{"formula": "BaSrAuGeSi2", "sg": "Fmmm, orthorhombic", "xc": "r²SCAN", "volume [Å³ per atom]": 25.5}